- the aqueous cleavage of the Sn-O bond of Sn(OH)3-OSn(OH)2CH3 (a cluster model of a tin-oxo resist) by H2O2 (keeping its O-O bond), 3 further explicit waters, etchant at 1 mol/L, a path on which the metal first binds the new group: LC-ωPBE-D3(BJ)/SMD//B3LYP-D4 (remark: this method missed its lab check; includes the metal's uptake of water; the metal may hold too few waters; forms with a further bridge, which can be much lower, were left out) ΔG(separated reactants → reactant complex) at 25 °C -34.8 kJ/mol, Gibbs free energy of the first transition state (Sn-O bond formation) relative to the separated reactants at 25 °C -1.6 kJ/mol, ΔG of the first intermediate (bond unbroken, new non-aqua ligand on the metal) vs. separated reactants at 25 °C -31.7 kJ/mol, Gibbs free energy change from the isolated reactants to the second transition state (involving 2 H transfers) at 25 °C -20.6 kJ/mol, Gibbs free energy of the second intermediate (bond intact, new non-water ligand on the metal) relative to the separated reactants at 25 °C -26.9 kJ/mol, Gibbs energy ΔG of the post-reactive complex relative to the reactants at infinite separation (25 °C) 16.8 kJ/mol
- the aqueous cleavage of the Ti-N bond of Ti(OH)3-NHTi(OH)3 (a cluster model of the oxidised surface of a nitride of Ti) by two HF, 3 further explicit waters, etchant at 1 mol/L, its parts already together, a path on which the metal first binds the new group: LC-ωPBE-D3(BJ)/SMD//B3LYP-D4 (remark: this method missed its lab check; includes the metal's uptake of water; the metal may hold too few waters; forms with a further bridge, which can be much lower, were left out) ΔG(separated reactants → reactant complex) at 25 °C -32.1 kJ/mol, Gibbs energy of activation for TS1 measured from the separated reactants (Ti-F formation and H transfer, 25 °C) -25.0 kJ/mol, ΔG of the first intermediate (bond unbroken, new non-aqua ligand on the metal) vs. separated reactants at 25 °C -69.8 kJ/mol, ΔG of TS2 vs. separated reactants (Ti–F formation, 25 °C) -53.5 kJ/mol, Gibbs free energy of the second intermediate (bond intact, new non-water ligand on the metal) relative to the separated reactants at 25 °C -94.0 kJ/mol, Gibbs energy ΔG of the post-reactive complex relative to the reactants at infinite separation (25 °C) -136.9 kJ/mol